Within DFT-r2SCAN, monoclinic SrNdCuGaO5 (#8) is found to have a theoretical density of 6.18 g/cm³ and a ΔE vs. competing phases of 26 meV per atom. orthorhombic Zr-Pd-Cu compound ZrPd2Cu (#59) was studied in DFT-r2SCAN, where its theoretical density equals 9.82 g/cm³, its ΔE vs. competing phases equals 24 meV per atom, its cohesive energy per atom equals 5.06 eV/atom and its total DOS at the Fermi energy equals 0.37 per eV per atom. monoclinic lanthanum tungsten nitride (La2WN3) (#12) was studied in DFT-r2SCAN, where its theoretical density equals 8.91 g/cm³, its ΔE vs. competing phases equals 55 meV per atom, its cohesive energy per atom equals 6.33 eV/atom and its total DOS at the Fermi energy equals 0.43 per eV per atom. cubic scandium molybdenum nitride (Sc3MoN4) (#217) was studied in DFT-r2SCAN, where its theoretical density equals 5.47 g/cm³, its ΔE vs. competing phases equals -35 meV per atom and its cohesive energy per atom equals 6.41 eV/atom. hexagonal Nb3SbTe3 (#176) was studied in r2SCAN+rVV10, where its theoretical density equals 7.25 g/cm³, its ΔE vs. competing phases equals 8 meV per atom, its cohesive energy per atom equals 4.88 eV/atom and its total DOS at the Fermi energy equals 0.32 per eV per atom. orthorhombic Ba-Pd-In compound BaPdIn (#57) was studied in DFT-r2SCAN, where its theoretical density equals 7.12 g/cm³, its ΔE vs. competing phases equals 37 meV per atom, its cohesive energy per atom equals 3.50 eV/atom and its total DOS at the Fermi energy equals 0.52 per eV per atom. tetragonal manganese nitride (Mn4N3) (#139) was studied in DFT-r2SCAN, where its theoretical density equals 6.14 g/cm³, its ΔE vs. competing phases equals 27 meV per atom, its cohesive energy per atom equals 4.46 eV/atom and its total DOS at the Fermi energy equals 0.34 per eV per atom. cubic copper tantalum telluride (Cu3TaTe4) (#215) was studied in r2SCAN+rVV10, where its theoretical density equals 7.12 g/cm³ and its cohesive energy per atom equals 4.14 eV/atom.